Simulation summary

A (11-20)-oriented film of BaGeAs (t ≈ 9 Å, outermost As atoms replaced with Sb) was studied in MS1, where its work function φ equals 3.22 eV.
Within DFT-LDA, a (101)-oriented surface of Sc2Sb (P4/nmm) (film 7.3 angstroms in thickness) is found to have a work function φ of 2.70 eV.
A two-dimensional crystal of TaTe2 was studied in HISS, where its work function φ equals 5.14 eV.
Within r2SCAN meta-GGA, a (110)-oriented surface of La2H5 (I4_1/amd) (film 9.7 angstroms in thickness) is found to have a work function φ of 1.64 eV.
A (10-10)-oriented surface of RhRu2 (P-3m1) (film 9.3 angstroms in thickness) was studied in r2SCAN meta-GGA, where its work function φ equals 4.84 eV.
A (010)-oriented surface of InPt5 (Cmmm) (film 17.9 angstroms in thickness) was studied in r2SCAN+D3(BJ)+SOC, where its work function φ equals 5.54 eV.
Within r2SCAN meta-GGA, the (100) surface of Ir4CuGa3 (I4/mmm) (6.4 Å film) is found to have a work function φ of 5.01 eV.
A (010)-oriented surface of IrTi3 (Immm) (film 8.8 angstroms in thickness) was studied in DFT-LDA, where its work function φ equals 3.98 eV.
A (100)-oriented surface of SnPdAu2 (I-4m2) (film 6.1 angstroms in thickness) was studied in HSE12s, where its work function φ equals 4.69 eV.
A (101)-oriented surface of In4Ba9 (I4/m) (film 16.2 angstroms in thickness) was studied in r2SCAN meta-GGA, where its work function φ equals 2.23 eV.
Within HSE06 hybrid DFT, a (010)-oriented surface of PdFe3Mn2 (C2/m) (film 5.3 angstroms in thickness) (remark: doubtful) is found to have a work function φ of 3.97 eV.
A (001)-oriented surface of Zn2Pd8As (Immm) (film 13.2 angstroms in thickness) was studied in DFT (PBEsol), where its work function φ equals 5.05 eV.